First-principles data

With HSE06, we obtain for Zr6ScGa2N3 (#12) an E_form of -1.1 eV per atom.
Calculations on HfPd3Zn2 (#123) with GAM yield a mean density of states in a window of roughly ±0.2 eV centred on EF of 0.642 states/eV per atom.
With PBEsol, we obtain for Ga4NSb3 (#25) a theoretical electronic band gap of 0.0 eV.
Calculations on tungsten monohydride (#194) with PBEsol yield a minimum optical phonon frequency ω_min at the Γ point (imaginary modes negative) of 144.5 1/cm.
Calculations on manganese(II) metasilicate (#148) ((0001) in-plane biaxial strain of -0.8%) with OFR2 yield a net magnetic moment μ of 0.0 μB/atom.
Calculations on ordered CoSi0.5Ge1.5 (#224) with PBEsol yield an incompressibility of 151 GPa.
Calculations on MgScNO (#123) with r2SCAN yield a minimum optical phonon frequency ω_min at the Γ point (imaginary modes negative) of 254.2 1/cm, a lattice thermal conductivity (κxx + κyy + κzz)/3 at 300 K of 26.89 W/(m K), a κph(300 K) perpendicular to the c axis of 27.13 W/(m K), a c-axis κ_lat at 300 K of 26.42 W/(m K) and a directionally averaged lattice thermal conductivity at 300 K without isotope scattering of 27.48 W/(m K).
Calculations on Ga2Al2N3P (#156) (+0.8% uniaxial deformation along [1-100]) with PET-OMat-S (machine-learned potential) yield a volume per atom of 13 Å³ per atom.